K2FeO3 (Cmcm) was studied in r²SCAN+U (remark: the magnetic order is undecided), where its largest atomic moment equals 3.13 μB, its magnetisation equals 0.00 T and its lead of parallel spins over the best other order equals -0.5 meV per magnetic atom. Na9Sm6NbO16 (P2/m) was studied in DFT-r2SCAN, where its formation energy equals -2.8 eV per atom.